Computed values

TASK on r2SCAN+rVV10 geometries run on (111)-oriented polar orthorhombic Hf0.5Zr0.5O2 (space group Pca2_1) between short-circuited (0001)-oriented ruthenium electrodes, 6 cation planes thick, ordered alloy, hcp Ru strained to fit the film, abrupt single-domain model, polarization counted from cubic fluorite, with 1/2 O added and 1/2 H added for each outermost cation at its top interface, polarized away from the top interface (remark: not checked against measurements) finished: internal electric field along the film normal (positive along the polarization) = -2.0 MV/cm
PBEsol on r2SCAN+rVV10 geometries run on (001)-oriented polar orthorhombic Hf0.5Zr0.5O2 (space group Pca2_1) between short-circuited (110)-oriented tungsten electrodes, 8-cation-layer monodomain film, cation-ordered, sharp interfaces, bcc W electrodes strained to the film lattice, 1/2 excess F per terminal cation at the top interface, P referenced to cubic fluorite and directed away from the top electrode (remark: not checked against measurements) finished: internal electric field along the film normal (positive along the polarization) = 2.3 MV/cm
PBEsol on r2SCAN+rVV10 geometries run on a shorted capacitor of tetragonal (P42/nmc) Hf0.5Zr0.5O2 (100) between Mo(110) electrodes, 8 cation planes thick, ordered alloy, clamped to the polar phase's lattice, pseudocubic indices, fourfold axis in the plane along the polar phase's long axis, bcc Mo strained to fit the film, abrupt single-domain model (remark: not checked against measurements) finished: strength of the electric field in the film perpendicular to its plane = 0.1 MV/cm